Relaxed structures from a DFT study of the aqueous cleavage of the Ti-O bond of Ti(OH)3-OSi(OH)3 (a cluster model of a silicate of Ti) by F⁻; 3 further explicit waters

They can include metastable forms and fragments. Learned potentials proposed many of the starting structures.

An intermediate (1 F, 12 H, 10 O, 1 Si and 1 Ti atoms, charge -1, singlet), relaxed in B3LYP-D4 in a continuum of water:
25
pbc="F F F"
O 0.717 2.809 -0.225
Si 1.238 1.345 0.3
O 2.612 0.96 -0.509
O 1.578 1.463 1.9
O 0.107 0.216 0.051
Ti -1.189 -1.052 -0.28
O 0.119 -2.314 -0.799
O -1.766 -0.994 1.518
O -2.005 0.062 -1.572
F -2.522 -2.353 -0.631
O 2.748 -1.718 -0.923
O -0.513 0.533 3.364
O -1.046 2.486 -2.262
H 0.109 2.769 -1.009
H 2.749 -0.014 -0.65
H 0.846 1.163 2.5
H 3.186 -2.192 -0.201
H -2.501 -1.576 1.764
H -0.202 -3.182 -1.089
H -2.796 -0.288 -2.011
H 1.793 -1.992 -0.873
H -0.231 -0.046 4.088
H -0.994 -0.062 2.73
H -1.422 1.587 -2.06
H -0.613 2.39 -3.123

An intermediate (1 F, 12 H, 10 O, 1 Si and 1 Ti atoms, charge -1, singlet), relaxed in B3LYP-D4 in a continuum of water:
25
pbc="F F F"
O -1.973 -1.384 0.974
Si -0.414 -1.411 1.436
O 0.419 -2.729 0.958
O -0.294 -1.488 3.073
O 0.24 -0.04 0.804
Ti -0.415 1.388 -1.222
O -0.888 2.396 -2.453
O -2.067 0.416 -0.855
O 0.536 -0.006 -2.154
F 1.209 2.279 -0.605
O 2.795 0.77 0.854
O 0.982 -2.572 -1.647
O -1.161 2.656 0.496
H -2.146 -0.708 0.238
H 0.642 -2.75 -0.014
H -0.824 -0.863 3.589
H 2.379 1.475 0.301
H -2.846 0.62 -1.391
H 0.672 0.141 -3.101
H 3.066 1.212 1.672
H 1.207 0.137 0.943
H 0.35 -3.07 -2.188
H 0.802 -1.607 -1.856
H -0.453 2.932 1.1
H -1.819 2.206 1.049

The products' complex (1 F, 12 H, 10 O, 1 Si and 1 Ti atoms, charge -1, singlet), relaxed in B3LYP-D4 in a continuum of water:
25
pbc="F F F"
O -0.146 3.951 0.521
Si 0.153 2.373 0.177
O 1.694 2.032 0.585
O -0.14 2.305 -1.429
O -0.877 1.379 0.979
Ti 0.983 -1.807 0.78
O 2.401 -0.491 0.733
O 1.612 -3.212 1.403
O 0.118 -0.732 2.141
F 1.016 -1.947 -1.14
O -1.073 -2.506 0.474
O -2.396 -0.414 -0.522
O -0.435 -0.181 -2.497
H 0.003 4.25 1.43
H 1.989 1.069 0.629
H -0.216 1.413 -1.85
H 3.226 -0.707 0.276
H -0.493 0.602 1.5
H -0.514 -1.158 2.738
H -1.645 -1.764 0.112
H -1.152 -3.233 -0.163
H -1.991 0.296 0.027
H -1.895 -0.351 -1.364
H -0.378 -0.309 -3.455
H 0.157 -0.858 -2.087

The reactants' complex (1 F, 12 H, 10 O, 1 Si and 1 Ti atoms, charge -1, singlet), relaxed in B3LYP-D4 in a continuum of water:
25
pbc="F F F"
O 0.697 2.578 -1.158
Si 1.14 1.863 0.24
O 0.291 2.418 1.532
O 2.701 2.358 0.444
O 1.005 0.252 0.155
Ti 0.366 -1.486 -0.094
O -1.658 0.652 2.155
O 0.576 -0.91 -2.265
O -0.679 -2.882 -0.759
F -0.878 1.15 -2.556
O -0.25 -1.591 1.698
O 1.938 -2.43 -0.05
O -1.801 -0.265 -0.544
H 0.061 2.062 -1.742
H -0.454 1.84 1.837
H 3.104 2.205 1.31
H -2.203 0.659 2.956
H 0.029 -0.088 -2.477
H -1.538 -2.763 -1.192
H 2.756 -2.028 0.286
H -0.716 -2.405 1.946
H -1.174 -0.218 2.144
H 0.249 -1.606 -2.855
H -1.975 0.263 0.258
H -1.587 0.375 -1.27
